First-principles data

(111)-oriented SrTiO3/LaAlO3 perovskite superlattice, alternating layers 1 and 1 cation planes thick, mechanically free | DFT (LDA) (remark: not checked against measurements) | total energy minus the combined energy of 0.5 SrTiO3 and 0.5 LaAlO3, each in the perovskite structure: 30.4 meV per formula unit